Calculated properties

Calculations on Na₂AgF₃ (P3̄m1, no. 164) with TASK yield a mean electron mass of 0.98 m_e.